Computed values

With RPBE on rescaled rev-vdW-DF2 geometries, we obtain for outward diffusion of B at the Ru(10-10) surface (1.4 B atoms/nm², from its most stable site 2.15 to 4.3 Å deep to that up to 2.15 Å deep) (remark: not checked against measurements) an overall barrier (without zero-point energy) of 1.85 eV.
Calculations on the etch step *OH + *OH → *O + H2O(g) (H2O forming from OH and a neighbouring OH; once the site has reacted with 2 HF) on bare rutile GeO2(110) (1.07 nm² cell) with HSE06-D3(BJ)//r2SCAN+rVV10 (remark: not checked against measurements; a better way to the gas may need less; sensitive to the slab's thickness; the initial surface may have a lower form) yield an overall barrier (largest rise from any state to a later one, desorption included) of 3.23 eV.
With rev-vdW-DF2//r2SCAN+rVV10, we obtain for the reaction SiH3(g) + H* → SiH4(g) (abstraction by a radical) at a surface Ge atom on H-covered Ge(001)-2×1 (2.56 nm² cell) (remark: r2SCAN+rVV10 missed its lab check on barriers; no saddle was found) an overall barrier (largest rise from any state to a later one, desorption included) of 0.22 eV.
Calculations on the ligand transfer F* + BCl3 → Cl* + BFCl2, which hands Cl to the added Zn atom (originally bonded to 5 F) on (110) ZnF2 with one additional ZnF2 unit (1.65 nm² slab cell) with rev-vdW-DF2//r2SCAN+rVV10 (remark: r2SCAN+rVV10 missed its lab check on barriers; the product has a lower form) yield an overall barrier (largest rise from any state to a later one, desorption included) of 0.59 eV.